First-principles data

* BaCaAuP in F-43m: WC elastic tensor component C44 10.79 GPa, Poisson's ratio (Voigt–Reuss–Hill average) 0.338, polycrystalline longitudinal sound velocity 3.407 km s⁻¹, transverse sound velocity v_t of the polycrystalline aggregate 1.684 km s⁻¹, Debye temperature derived from elastic moduli 190.1 K
* S2Se2TiW in No. 160: rVV10 elastic tensor component C44 9.27 GPa, Poisson's ratio (Voigt–Reuss–Hill average) 0.276
* AlCd2LiSe4 in No. 121: PET-MAD-S 1.6 (machine-learned potential) elastic tensor component C44 27.19 GPa, Poisson's ratio (Voigt–Reuss–Hill average) 0.314, polycrystalline longitudinal sound velocity 3.817 km s⁻¹, transverse sound velocity v_t of the polycrystalline aggregate 1.988 km s⁻¹, Debye temperature derived from elastic moduli 223.8 K
* Al4GaPdSc in No. 123: PET-MAD-S 1.6 (machine-learned potential) elastic tensor component C44 51.35 GPa, Poisson's ratio (Voigt–Reuss–Hill average) 0.246, polycrystalline longitudinal sound velocity 5.876 km s⁻¹, transverse sound velocity v_t of the polycrystalline aggregate 3.408 km s⁻¹, Debye temperature derived from elastic moduli 437.8 K
* Nb4Rh in I4/m: SevenNet-l3i5 (machine-learned potential) elastic tensor component C44 32.82 GPa, Poisson's ratio (Voigt–Reuss–Hill average) 0.419, polycrystalline longitudinal sound velocity 4.976 km s⁻¹, transverse sound velocity v_t of the polycrystalline aggregate 1.861 km s⁻¹, Debye temperature derived from elastic moduli 241.0 K
* Ca2LaO3 in P-3m1: MACE-MPA-0 (machine-learned potential) elastic tensor component C44 61.33 GPa, Poisson's ratio (Voigt–Reuss–Hill average) 0.245, polycrystalline longitudinal sound velocity 6.420 km s⁻¹, transverse sound velocity v_t of the polycrystalline aggregate 3.731 km s⁻¹, Debye temperature derived from elastic moduli 495.1 K
* Mg2Hg2SeTe3 in P3m1: MACE-MPA-0 (machine-learned potential) elastic tensor component C44 10.91 GPa, Poisson's ratio (Voigt–Reuss–Hill average) 0.333, polycrystalline longitudinal sound velocity 3.044 km s⁻¹, transverse sound velocity v_t of the polycrystalline aggregate 1.523 km s⁻¹, Debye temperature derived from elastic moduli 156.4 K
* ScCu3Al2O6 in P-3m1: PET-MAD-S 1.6 (machine-learned potential) elastic tensor component C44 36.61 GPa, Poisson's ratio (Voigt–Reuss–Hill average) 0.313, polycrystalline longitudinal sound velocity 7.326 km s⁻¹, transverse sound velocity v_t of the polycrystalline aggregate 3.824 km s⁻¹, Debye temperature derived from elastic moduli 575.2 K